Formula & Method & Remark & Result \\
\hline
isolated Co adatom on Pd(111) at an A step (square microfacet) & transition-state theory on r2SCAN+rVV10 with PBEsol's prefactor & this method missed its lab check on barriers; the adatom is metastable, as it's lower once it enters or rearranges the surface; the slab's magnetism may be an artefact; the prefactor is assumed, and may be tenfold off & step-edge exchange rate per path for adatom descent at 25 °C 6e+09 s⁻¹; step-edge exchange rate per path for adatom descent at 100 °C 2.1e+10 s⁻¹; step-edge exchange rate per path for adatom descent at 250 °C 8.7e+10 s⁻¹ \\
a single Pd adatom at a B step (with a triangular microfacet) of Zn(0001) & transition-state theory on r2SCAN+rVV10 & this method missed its lab check on barriers; the adatom is metastable, as it's lower once it enters or rearranges the surface; the prefactor is assumed, and may be tenfold off; only a scale, as the barrier is under 3 kT & step-edge exchange rate per path for adatom descent at 25 °C 1.4e+12 s⁻¹; step-edge exchange rate per path for adatom descent at 100 °C 1.4e+12 s⁻¹; step-edge exchange rate per path for adatom descent at 250 °C 1.5e+12 s⁻¹; step-edge exchange rate per path for adatom descent at 400 °C 1.6e+12 s⁻¹ \\
Hf/Ag(111) (single adatom, B step, triangular microfacet) & transition-state theory on PBEsol with r2SCAN+rVV10's prefactor & the same calculation in r2SCAN+rVV10 missed its lab check on barriers; the adatom is metastable, as it's lower once it enters or rearranges the surface; the prefactor is assumed, and may be tenfold off; only a scale, as the barrier is under 3 kT & step-edge exchange rate per path for adatom descent at 25 °C 2.3e+11 s⁻¹; step-edge exchange rate per path for adatom descent at 100 °C 3.4e+11 s⁻¹; step-edge exchange rate per path for adatom descent at 250 °C 5e+11 s⁻¹; step-edge exchange rate per path for adatom descent at 400 °C 6.3e+11 s⁻¹ \\
isolated Pt adatom on Cu(111) at an A step (square microfacet) & transition-state theory on PBEsol with r2SCAN+rVV10's prefactor & the same calculation in r2SCAN+rVV10 missed its lab check on barriers; the adatom is metastable, as it's lower once it enters or rearranges the surface; the prefactor is assumed, and may be tenfold off; only a scale, as the barrier is under 3 kT & step-edge exchange rate per path for adatom descent at 250 °C 8.7e+10 s⁻¹; step-edge exchange rate per path for adatom descent at 400 °C 1.6e+11 s⁻¹ \\
a single Al adatom at an A step (with a square microfacet) of Mg(0001) & transition-state theory on r2SCAN+rVV10 & this method missed its lab check on barriers; the adatom is metastable, as it's lower once it enters or rearranges the surface; the prefactor is assumed, and may be tenfold off; only a scale, as the barrier is under 3 kT & step-edge exchange rate per path for adatom descent at 250 °C 2.3e+11 s⁻¹; step-edge exchange rate per path for adatom descent at 400 °C 3.9e+11 s⁻¹ \\
a single Bi adatom at a B step (with a triangular microfacet) of Hf(0001) & transition-state theory on PBEsol & the same calculation in r2SCAN+rVV10 missed its lab check on barriers; the prefactor is assumed, and may be tenfold off & step-edge exchange rate per path for adatom descent at 25 °C 7.4e+08 s⁻¹; step-edge exchange rate per path for adatom descent at 100 °C 3.2e+09 s⁻¹; step-edge exchange rate per path for adatom descent at 250 °C 1.7e+10 s⁻¹; step-edge exchange rate per path for adatom descent at 400 °C 4.2e+10 s⁻¹ \\
single Al adatom at a close-packed step of Rh(100) & transition-state theory on r2SCAN+rVV10 with PBEsol's prefactor & this method missed its lab check on barriers; the program warned about an electronic state; the slab's magnetism may be an artefact; the prefactor is assumed, and may be tenfold off & step-edge exchange rate per path for adatom descent at 25 °C 6.8e-06 s⁻¹; step-edge exchange rate per path for adatom descent at 100 °C 0.029 s⁻¹; step-edge exchange rate per path for adatom descent at 250 °C 390 s⁻¹; step-edge exchange rate per path for adatom descent at 400 °C 77000 s⁻¹ \\
Rh/Ir(111) (single adatom, B step, triangular microfacet) & transition-state theory on r2SCAN+rVV10 & this method missed its lab check on barriers; the program warned about an electronic state; the prefactor is assumed, and may be tenfold off & step-edge exchange rate per path for adatom descent at 25 °C 0.074 s⁻¹; step-edge exchange rate per path for adatom descent at 100 °C 37 s⁻¹; step-edge exchange rate per path for adatom descent at 250 °C 45000 s⁻¹; step-edge exchange rate per path for adatom descent at 400 °C 2.3e+06 s⁻¹ \\
single Ru adatom at an A step (with a square microfacet), with Ni in every third site of its edge, of Ru(0001) & transition-state theory on RPBE with PBEsol's prefactor & the same calculation in r2SCAN+rVV10 missed its lab check on barriers; functionals disagree on its spin; the added element's arrangement is assumed; the prefactor is assumed, and may be tenfold off & step-edge exchange rate per path for adatom descent at 25 °C 1400 s⁻¹; step-edge exchange rate per path for adatom descent at 100 °C 110000 s⁻¹; step-edge exchange rate per path for adatom descent at 250 °C 1.6e+07 s⁻¹; step-edge exchange rate per path for adatom descent at 400 °C 2.5e+08 s⁻¹ \\